Calculated properties

Task: estimate the hybrid DFT (HSE06) result for interstitial Au in amorphous La2O3 (remark: this method missed its lab check; a learned potential made the glass; only 2 of 4 sites gave a value).
Answer: trap level σ over sites (vertical transition +1 → +2, energies from E_v) 0.16 eV

Task: estimate the hybrid DFT (HSE06) result for copper incorporated on the germanium site (CuGe) in amorphous GeO (atomic ratio Ge:O = 33.3:66.7) (remark: this method missed its lab check; a learned potential made the glass).
Answer: trap level σ over sites (vertical transition 0 → -1, energies from E_v) 1.00 eV, trap level σ over sites (vertical transition -1 → 0, energies from E_v) 0.14 eV, trap level σ over sites (vertical transition -1 → -2, energies from E_v) 0.20 eV and trap level σ over sites (vertical transition -2 → -1, energies from E_v) 0.38 eV

Q: What does hybrid DFT (HSE06) give for fluorine incorporated on the nitrogen site (FN) in amorphous HfSiNO (atomic ratio Hf:Si:N:O = 18.2:18.2:18.2:45.5) (remark: this method missed its lab check in oxides; a learned potential made the glass; only 3 of 6 sites gave a value)?
A: The trap level σ over sites (vertical transition +1 → +2, energies from E_v) is 1.03 eV and the trap level σ over sites (vertical transition -1 → 0, energies from E_v) is 0.25 eV.

Q: What does hybrid DFT (HSE06) give for iron incorporated on the indium site (FeIn) in amorphous InO (atomic ratio In:O = 40:60) (remark: this method missed its lab check; a learned potential made the glass)?
A: The trap level σ over sites (vertical transition +1 → 0, energies from E_v) is 0.30 eV and the trap level σ over sites (vertical transition -1 → 0, energies from E_v) is 0.46 eV.

Task: estimate the hybrid DFT (HSE06) result for interstitial O in amorphous Nb2O5 (remark: this method missed its lab check; a learned potential made the glass; only 3 of 6 sites gave a value).
Answer: trap level σ over sites (vertical transition -2 → -1, energies from E_v) 0.01 eV

Q: What does hybrid DFT (HSE06) give for carbon incorporated on the silicon site (CSi) in amorphous Si3N4 (remark: this method missed its lab check in oxides; a learned potential made the glass)?
A: The trap level σ over sites (vertical transition -1 → 0, energies from E_v) is 0.34 eV.

Task: estimate the hybrid DFT (HSE06) result for holes trapped by the film itself in amorphous TaO (atomic ratio Ta:O = 28.6:71.4) (remark: this method missed its lab check; a learned potential made the glass).
Answer: trap level σ over sites (vertical transition +1 → 0, energies from E_v) 0.16 eV

Task: estimate the hybrid DFT (HSE06) result for As on Al's site in amorphous HfAl2O5 (remark: this method missed its lab check; a learned potential made the glass).
Answer: trap level σ over sites (vertical transition +2 → +1, energies from E_v) 0.33 eV, trap level σ over sites (vertical transition +1 → +2, energies from E_v) 0.45 eV, trap level σ over sites (vertical transition +1 → 0, energies from E_v) 0.41 eV, trap level σ over sites (vertical transition 0 → +1, energies from E_v) 0.06 eV and trap level σ over sites (vertical transition -1 → 0, energies from E_v) 0.24 eV